monoclinic YSb3Te6 in P2_1/m, No. 11 by r2SCAN+rVV10 → density 6.08 g/cm³, energy above competing phases 33 meV/atom, cohesive energy 3.26 eV/atom
trigonal Zr5SnB8Bi in P3m1, No. 156 by r2SCAN+rVV10 → density 7.12 g/cm³, energy above competing phases 74 meV/atom, cohesive energy 6.64 eV/atom, states at Fermi level 0.28 per eV per atom
hexagonal PdAuSi in P-62m, No. 189 by r2SCAN+rVV10 → density 12.07 g/cm³, energy above competing phases 96 meV/atom, cohesive energy 4.61 eV/atom, states at Fermi level 0.34 per eV per atom
orthorhombic Be3SiPS2Cl3 in I2_12_12_1, No. 24 by r2SCAN+rVV10 → density 2.35 g/cm³, energy above competing phases 41 meV/atom, cohesive energy 4.20 eV/atom
AcO in Fm-3m by r2SCAN → density 10.46 g/cm³, energy above competing phases 214 meV/atom, cohesive energy 5.97 eV/atom, states at Fermi level 0.52 per eV per atom
tetragonal Mn2CoAu in P4/nmm, No. 129 by r2SCAN → density 10.78 g/cm³, energy above competing phases 52 meV/atom, cohesive energy 3.87 eV/atom, states at Fermi level 0.31 per eV per atom
tetradymite-type Bi2TeSe2 by r2SCAN+rVV10 → density 7.55 g/cm³, energy above competing phases 41 meV/atom, cohesive energy 2.95 eV/atom; vs lab value: density 7.94 g/cm³ (skippenite, calculated from X-ray cell)
Pb(CO3)2 in R-3 by r2SCAN → density 4.79 g/cm³, energy above competing phases 101 meV/atom, cohesive energy 5.06 eV/atom
Ba4SrGe3 in I4/mcm by PBEsol → density 5.02 g/cm³, energy above competing phases 22 meV/atom, states at Fermi level 0.22 per eV per atom
rhombohedral trithorium tetranitride in R-3m, No. 166 by r2SCAN → density 10.50 g/cm³, cohesive energy 7.12 eV/atom; vs lab value: density 10400 kg/m³ (hexagonal)
triclinic Ca2Cu6Pt7AuO24 in P-1, No. 2 by r2SCAN+U → density 9.45 g/cm³, energy above competing phases 58 meV/atom
orthorhombic Cs2PdS in Cmcm, No. 63 by r2SCAN → density 5.36 g/cm³, energy above competing phases 71 meV/atom, cohesive energy 2.95 eV/atom